Calculated properties

Compound	Space group	System	Functional	Remark	γ_surf [J m⁻²]	measured
TiTe3	P21/m	(10-2) surface	r2SCAN+rVV10	-	0.26	-
monoclinic silicon(IV) oxide (SiO₂)	C2/m	(131̄) surface plane	DFT-r2SCAN	may be polar	1.38	SiO2 (amorphous, fused silica): mean surface energy = 0.3 J/m² (approximate, solid-vapour)
orthorhombic GaBiO₄ (021) surface	Cmmm	-	DFT-r2SCAN	-	0.91	-
A15 IrTi₃ (210) surface	Pm3̄n	-	DFT-PBEsol	-	2.30	-
CaAg9Al2	I41/amd	(110) surface	DFT-r2SCAN	-	0.91	-
orthorhombic Ga₃Ti₁₀Sb₃ (001) surface	Fmm2	-	DFT-r2SCAN	-	1.57	-
tetragonal holmium oxide telluride (Ho₂O₂Te)	I4/mmm	(103) surface plane	DFT-r2SCAN	-	0.84	-
tetragonal ZnBeSi₂P₄ (103) surface	I4̄2m	-	DFT-r2SCAN	-	1.19	-